First-principles data

gas-phase protolysis Ir(C2H4)2Cp + N2H4 → Ir(NH2NH)(C2H4)2 + CpH by PW6B95-D3(BJ)//ωB97X-D3(BJ) (remark: the same calculation in ωB97M-V missed its lab check on transition metals' reaction enthalpies) -> reaction enthalpy at 298 K 134.7 kJ/mol
gas-phase reaction Al(CH3)2Br → Al(CH3)Br + CH3 by r2SCAN+rVV10//PBE0-D3(BJ) (remark: not checked against measurements) -> reaction enthalpy at 298 K 317.9 kJ/mol
the gas-phase ligand exchange Ru(EtCp)2 + AlH3 → RuH(EtCp) + AlH2(EtCp) by r2SCAN-D4//ωB97X-D3(BJ) (remark: not checked against measurements) -> reaction enthalpy at 298 K 267.8 kJ/mol
gas-phase reaction BCl2(OiPr) → BHCl2 + Me2CO by r2SCAN-D4//PBE0-D3(BJ) (remark: not checked against measurements) -> reaction enthalpy at 298 K 188.0 kJ/mol
gas-phase reaction MoOI2 → MoOI + I by CCSD(T)//PBE0-D3(BJ) (remark: not checked against measurements) -> reaction enthalpy at 298 K 299.9 kJ/mol
gas-phase reaction Zr(OiPr)4 + NH3 → Zr(NH2)(OiPr)3 + iPrOH by r2SCAN-D4//PBE0-D3(BJ) (remark: not checked against measurements) -> reaction enthalpy at 298 K 80.2 kJ/mol
the gas-phase reaction Zr(N(CH3)2)3Cp → Zr(CH3NCH2)(N(CH3)2)Cp + HN(CH3)2 by PBE0-D3(BJ) (remark: not checked against measurements) -> reaction enthalpy at 298 K 200.2 kJ/mol, reaction entropy at 298 K and 1 bar 171 J/(mol K)
gas-phase reaction AsH2(NHMe) → AsH3 + HN=CH2 by PBE0-D3(BJ) (remark: not checked against measurements) -> reaction enthalpy at 298 K 85.1 kJ/mol, reaction entropy at 298 K and 1 bar 146 J/(mol K)